Computed values

Formula; Theory; Remark; low-frequency dielectric constant
a-TaTiOx (Ta:Ti = 61:39); r2SCAN meta-GGA; a learned potential made the glass; 22.0
amorphous tantalum aluminum oxide (Al/(Ta+Al) = 0.13); r2SCAN meta-GGA; a learned potential made the glass; 15.6
amorphous As46Se34S20; r2SCAN meta-GGA; a learned potential made the glass; 10.8
amorphous Hf76Ta19Si5 oxide; r2SCAN meta-GGA; a learned potential made the glass; 17.7
a-SnHfZnGaOx (Sn:Hf:Zn:Ga = 57:24:11:8); r2SCAN meta-GGA; a learned potential made the glass; 16.6
amorphous Hf59Ti20Zr11Al10 oxide; r2SCAN meta-GGA; a learned potential made the glass; 22.2
a-Zr-Al-O-N (cation ratio Zr:Al = 53:47, N/(N+O) = 0.1); r2SCAN meta-GGA; a learned potential made the glass; 17.5
a-HfZrYOx (Hf:Zr:Y = 52:31:17); r2SCAN meta-GGA; a learned potential made the glass; 21.7